With r2SCAN, we obtain for BCN (P3m1) a crystallographic density D_x of 3.49 g/cm³, a signed distance to the hull of all other phases (positive above) of 216 meV/atom and a cohesive energy per atom of 6.90 eV/atom. When BCN (hexagonal) is measured, the density is 2.257 g/cm³ (powder, X-ray density, sample 1 of 3, X-ray diffraction).